DFT results

interstitial N at the coincidence interface of tetragonal MoSi2(110) with two sheets of graphene, most stable site, one solute atom per 0.71 nm², matched at 4:13 surface cells, rotated by 13.9°, graphene strained by 2.1% and 1.8% by r²SCAN+rVV10 (remark: an idealized interface, with no sites tried inside the graphene) => minimum N-Si distance from the solute 1.73 Å, minimum N-Mo distance from the solute 2.38 Å, Bader charge of solute N -2.10 e, Hirshfeld-partitioned magnetic moment of solute N 0.00 μB, nitrogen solute atomic volume from Voronoi analysis 12.5 Å³